We ran DFT-LDA on a neutral tellurium antisite on the cadmium site (TeCd) (site 1 of 4) in Cd₆SSe₂Te₃ in Pmm2 (24-atom cell, chemical potentials of the pure elements) (remark: doubtful: it includes the strain energy of another functional's geometry) and found that its formation energy is 2.1 eV.

When the (112̄0) facet of AlB₃As₄ in R3m (t_film = 3.5 Å) is calculated with SG4 (remark: doubtful: it includes the strain energy of another functional's geometry), the surface energy σ is 0.8 J m⁻².